First-principles data

[r²SCAN+rVV10] unsupported (010) nanosheet comprising 8 cationic layers of orthorhombic Pca21-Hf₀.₅Zr₀.₅O₂, polar axis c, Hf and Zr in alternate planes, with 2 × (O replaced by 2 F) on each face per 27 Å² cell (remark: not checked against measurements): surface stress along the cell's 5.06 Å edge (positive if tensile) = 1.06 N/m, surface stress perpendicular to the cell's 5.06 Å edge (positive if tensile) = 2.14 N/m, magnitude of the shear surface stress along the cell's 5.06 Å edge = 0.04 N/m
[r²SCAN+rVV10] unsupported (101) nanosheet comprising 8 cationic layers of orthorhombic Pca21-ZrO₂, polar axis c, with 1 × (F⁻ added on the positive face and O replaced by F on the negative face) per 37 Å² cell (remark: not checked against measurements): surface stress along the cell's 5.06 Å edge (positive if tensile) = 0.31 N/m, surface stress perpendicular to the cell's 5.06 Å edge (positive if tensile) = 4.82 N/m, magnitude of the shear surface stress along the cell's 5.06 Å edge = 0.53 N/m